Pt2HfSc [Cmcm] by r2SCAN -> ε″ (interband, 3 eV) 7.1, ε″ (interband, 5 eV) 14
TlHg3 [Pm-3m] by r2SCAN -> modulus of elasticity in shear 2.8 GPa, tensile modulus 8.2 GPa, Poisson's ratio ν 0.45, mass per unit volume 12.3 g/cm³, incompressibility K 27.4 GPa, elastic anisotropy (universal index) 1.1